1. Ag2CdO4 in I41/amd: r2SCAN shifted to the HSE06 gap refractive index at 589 nm (across c) 3.08, refractive index at 589 nm (along c) 2.19
2. KZr2(PO4)3 in R-3c: r2SCAN shifted to the HSE06 gap refractive index at 589 nm (across c) 1.66, refractive index at 589 nm (along c) 1.68; vs expt.: refractive index = 1.656 (kosnarite, single crystal, at 589 nm, in the basal plane), refractive index = 1.682 (kosnarite, single crystal, at 589 nm, along c)
3. CaCuO(AsO4) in P212121: r2SCAN shifted to the HSE06 gap refractive index at 589 nm (along a) 2.60, refractive index at 589 nm (along b) 2.17, refractive index at 589 nm (along c) 2.30
4. Fr1 I1 O6 Sr2 in R3: r2SCAN shifted to the HSE06 gap refractive index at 589 nm (across c) 1.80, refractive index at 589 nm (along c) 1.79
5. B1 Li2 N2 Rb1 in I4/mmm: r2SCAN shifted to the HSE06 gap refractive index at 589 nm (across c) 1.83, refractive index at 589 nm (along c) 2.07
6. BP in R-3m: r2SCAN shifted to the HSE06 gap refractive index at 589 nm (across c) 3.05, refractive index at 589 nm (along c) 3.18; vs expt.: BP (F-43m): refractive index = 3 (at 632.8 nm, 298 K, Brewster angle); BP (zincblende, F-43m): refractive index = 3.1 (visible range)
7. lutetium bromide LuBr₃ in R-3: r2SCAN+rVV10 shifted to the HSE06 gap refractive index at 589 nm (across c) 1.95, refractive index at 589 nm (along c) 1.92
8. InGaN2 in I-42d: r2SCAN shifted to the HSE06 gap refractive index at 589 nm (across c) 2.62, refractive index at 589 nm (along c) 2.58
9. MgPdF6 in R-3: r2SCAN shifted to the HSE06 gap refractive index at 589 nm (across c) 1.74, refractive index at 589 nm (along c) 1.76
10. barium indium telluride BaIn₂Te₄ in P4/nbm: r2SCAN+rVV10 shifted to the HSE06 gap refractive index at 589 nm (across c) 3.08, refractive index at 589 nm (along c) 3.47
11. C₅H₄BrNO in Pna2₁: r2SCAN+rVV10 shifted to the HSE06 gap refractive index at 589 nm (along a) 1.91, refractive index at 589 nm (along b) 2.00, refractive index at 589 nm (along c) 1.67
12. BaMgP2O7 in P21/c: r2SCAN shifted to the HSE06 gap refractive index at 589 nm (nearly perpendicular to the ab plane) 1.62, refractive index at 589 nm (along b) 1.62, refractive index at 589 nm (at 8° from a) 1.63
13. As4 Ba4 Ge1 in P4₂/nmc: r2SCAN+rVV10 shifted to the HSE06 gap refractive index at 589 nm (across c) 3.28, refractive index at 589 nm (along c) 3.55
14. C1 F1 O3 Tl3 in P6₃/m: r2SCAN shifted to the HSE06 gap refractive index at 589 nm (across c) 2.19, refractive index at 589 nm (along c) 2.02
15. BaAlB₄O₈(OH)·H₂O in C2/c: r2SCAN shifted to the HSE06 gap refractive index at 589 nm (at 4° from c) 1.56, refractive index at 589 nm (along b) 1.59, refractive index at 589 nm (nearly perpendicular to the bc plane) 1.62
16. C15H17N3O in P-1: r2SCAN+rVV10 shifted to the HSE06 gap refractive index at 589 nm (at 35° from c) 1.64, refractive index at 589 nm (at 9° from b) 1.92, refractive index at 589 nm (at 46° from a) 2.05
17. lithium zirconium bromide Li₂ZrBr₆ in P-31m: r2SCAN+rVV10 shifted to the HSE06 gap refractive index at 589 nm (across c) 2.08, refractive index at 589 nm (along c) 2.06
18. C₂₈H₂₂N₈O₆ in P-1: r2SCAN+rVV10 shifted to the HSE06 gap refractive index at 589 nm (at 27° from c) 1.52, refractive index at 589 nm (nearly perpendicular to the bc plane) 1.94, refractive index at 589 nm (at 21° from b) 2.12
19. CaMgAsBr in R-3m: r2SCAN+rVV10 shifted to the HSE06 gap refractive index at 589 nm (across c) 2.50, refractive index at 589 nm (along c) 2.44
20. strontium rhodium ruthenium oxide Sr₂RhRuO₈ in P1: r2SCAN shifted to the HSE06 gap refractive index at 589 nm (at 38° from a) 2.22, refractive index at 589 nm (at 22° from b) 3.37, refractive index at 589 nm (at 34° from c) 3.43
21. Li4Sm3TbTe8 in R-3m: r2SCAN+rVV10 shifted to the HSE06 gap refractive index at 589 nm (across c) 3.35, refractive index at 589 nm (along c) 3.09
22. calcium tantalum oxide Ca₄Ta₂O₉ in P2₁/c: r2SCAN shifted to the HSE06 gap refractive index at 589 nm (at 22° from c) 1.98, refractive index at 589 nm (at 12° from a) 2.00, refractive index at 589 nm (along b) 2.02
23. C₂₈H₂₈N₂NiO₂S₄ in P-1: r2SCAN+rVV10 shifted to the HSE06 gap refractive index at 589 nm (at 44° from b) 1.75, refractive index at 589 nm (at 38° from c) 1.87, refractive index at 589 nm (at 28° from a) 2.01
24. Ag1 K1 O4 P1 in Pna2₁: r2SCAN shifted to the HSE06 gap refractive index at 589 nm (along a) 3.00, refractive index at 589 nm (along b) 1.74, refractive index at 589 nm (along c) 1.09
25. Mg1 Ni1 O9 P2 V1 in Pnma: r2SCAN+U shifted to the HSE06 gap refractive index at 589 nm (along a) 1.82, refractive index at 589 nm (along b) 1.76, refractive index at 589 nm (along c) 1.86
26. LiCdPSe4 in I-4: r2SCAN+rVV10 shifted to the HSE06 gap refractive index at 589 nm (across c) 2.52, refractive index at 589 nm (along c) 2.40
27. C₁₀H₁₁BrO₃ in Cc: r2SCAN+rVV10 shifted to the HSE06 gap refractive index at 589 nm (at 47° from a) 1.63, refractive index at 589 nm (along b) 1.84, refractive index at 589 nm (at 31° from c) 1.86
28. rubidium magnesium uranium sulfide Rb₃Mg₂US₆ in C2/m: r2SCAN+rVV10 shifted to the HSE06 gap refractive index at 589 nm (perpendicular to the ab plane) 2.15, refractive index at 589 nm (along a) 2.25, refractive index at 589 nm (along b) 2.25
29. barium rhodium oxide Ba₃RhO₆ in C2/m: r2SCAN shifted to the HSE06 gap refractive index at 589 nm (at 29° from b) 2.89, refractive index at 589 nm (at 35° from a) 3.31, refractive index at 589 nm (at 16° from c) 3.28
30. strontium ruthenium oxide SrRu₂O₆ in P-31m: r2SCAN shifted to the HSE06 gap refractive index at 589 nm (across c) 3.12, refractive index at 589 nm (along c) 2.41
31. Ca4 F2 O3 in C2/m: r2SCAN shifted to the HSE06 gap refractive index at 589 nm (at 59° from a) 1.67, refractive index at 589 nm (at 25° from c) 1.69, refractive index at 589 nm (along b) 1.70
32. CaCuF5 in C2/c: r2SCAN shifted to the HSE06 gap refractive index at 589 nm (perpendicular to the bc plane) 1.61, refractive index at 589 nm (along b) 1.62, refractive index at 589 nm (along c) 1.76